Relaxed structures from a DFT study of C on O's site next to S on O's site in SiO2 (P3221)

They can include metastable forms, forms that only their symmetry keeps from distorting, and reference structures, such as a clean host or a free molecule. Many lattices were held, and may come from another functional. Learned potentials proposed many of the starting structures, and made any amorphous part.

A supercell with the defect (1 C, 94 O, 1 S and 48 Si atoms, charge +1, net moment 1 μB), relaxed in HSE06:
144
Lattice="-12.2981 4.2602 0 -2.4596 -12.7805 0 7.3788 4.2602 10.8321" pbc="T T T"
Si -13.425 -6.242 0.003
Si -5.975 -10.488 0.05
Si -8.605 2.225 0.092
O -2.16 -6.192 0.428
O -7.076 -6.07 0.589
O -11.965 -5.984 0.637
O -4.662 -1.661 0.595
O -4.533 -10.297 0.719
O -9.495 -1.746 0.655
O -7.117 2.464 0.653
O -12.021 2.367 0.783
O -2.225 -2.52 1.024
O -4.611 1.834 1.136
O -2.072 -11.055 1.188
O -9.537 -6.794 1.17
O -4.61 -6.768 1.176
O -7.065 -2.558 1.175
O -11.976 -2.399 1.168
O -9.554 1.727 1.3
Si -1.189 -6.465 1.673
Si -3.638 -2.206 1.715
Si -3.511 -10.799 1.85
Si -10.993 -6.531 1.808
Si -6.088 -6.532 1.774
Si -8.51 -2.259 1.825
Si -6.068 2.018 1.796
Si -11.004 1.959 1.963
O -4.208 -3.585 2.32
O -6.544 0.624 2.444
O -11.554 -7.896 2.45
O -6.595 -7.887 2.471
O -1.59 -7.796 2.491
O -9.074 -3.618 2.474
O -1.583 0.613 2.495
O -1.335 -5.158 2.619
O 0.835 -3.659 2.746
O -6.063 -5.366 2.893
O -3.495 -1.125 2.905
O -3.41 -9.657 2.989
O -10.892 -5.435 2.986
O -8.417 -1.133 2.975
O 1.337 -1.111 3.046
O -6.021 3.14 2.953
Si -5.146 -4.187 3.47
Si -7.544 -8.513 3.616
Si -2.495 -8.504 3.612
Si -9.962 -4.297 3.63
Si -0.44 -4.213 3.565
Si -7.495 0.029 3.601
Si -2.609 0.031 3.59
Si -9.995 4.288 3.65
O -3.474 -7.373 4.249
O -6.049 -3.059 4.159
O -1.304 -2.982 4.151
O -8.445 1.167 4.228
O -3.581 1.183 4.156
O -8.482 -7.385 4.277
O -10.941 -3.209 4.319
O 1.397 1.18 4.319
O -4.169 -4.817 4.612
O -1.578 -9.076 4.807
O -8.999 -4.882 4.783
O -6.567 -0.567 4.781
O -1.744 -0.524 4.838
O -4.152 3.65 4.78
O -9.045 3.659 4.792
C -0.161 -5.317 5.037
Si -3.66 -6.17 5.258
Si -8.498 -6.266 5.436
Si -6.127 -1.995 5.371
Si -1.242 -1.939 5.4
Si -3.644 2.243 5.374
Si -8.546 2.259 5.413
Si 1.337 2.301 5.477
Si 1.163 -6.51 5.584
O -7.003 -6.055 6.021
S -1.631 -5.453 5.991
O 0.25 -1.855 5.993
O -2.184 2.459 6.02
O -4.701 -1.856 6.093
O -9.711 -1.707 6.106
O -7.114 2.491 6.1
O 2.783 2.527 6.144
O -7.211 -2.527 6.431
O 2.706 -2.544 6.522
O -4.644 1.697 6.514
O -4.475 -6.579 6.569
O -2.206 -2.448 6.585
O 0.286 1.847 6.616
O -7.032 6.059 6.623
O 0.465 -7.241 6.877
Si -5.992 -6.473 7.203
Si -8.603 -2.256 7.176
Si -3.659 -2.257 7.25
Si 1.262 -2.286 7.179
Si -6.061 2.002 7.218
Si -1.206 1.986 7.21
Si 3.808 2.007 7.281
Si -0.888 -6.752 7.575
O -9.075 -3.647 7.831
O -1.684 0.587 7.847
O -3.963 4.897 7.839
O -1.881 -7.931 7.91
O -4.048 -3.663 7.942
O 0.737 -3.664 7.858
O 3.269 0.612 7.879
O -6.58 0.658 7.932
O 3.866 -5.426 8.337
O 1.334 -1.125 8.295
O -5.893 3.171 8.313
O -5.987 -5.356 8.358
O -3.622 -1.106 8.373
O -1.249 3.092 8.394
O 3.888 3.091 8.48
O -0.792 -5.658 8.725
Si -7.551 -0.013 9.026
Si -2.622 -0.019 9.017
Si 2.283 -0.017 8.99
Si -4.95 4.289 8.975
Si 2.376 -8.519 9.061
Si -5.05 -4.255 9.066
Si -0.011 -4.291 9.143
Si -0.337 4.204 9.098
O 3.692 -3.202 9.608
O -5.879 5.443 9.605
O 1.465 -7.361 9.727
O -1.082 -3.244 9.717
O -5.973 -3.079 9.653
O -3.509 1.131 9.706
O 1.365 1.127 9.656
O -1.228 5.36 9.758
O -1.684 -0.709 10.131
O 3.18 -0.686 10.149
O -6.646 -0.618 10.222
O 0.657 3.593 10.197
O -4.05 3.66 10.155
O 5.84 3.667 10.181
O -4.211 -4.92 10.271
O 1.032 -4.777 10.266
Si -1.169 -2.063 10.821
Si 3.699 -2.076 10.76
Si 1.27 2.24 10.821
Si 6.27 2.243 10.81
Si -3.567 2.284 10.829
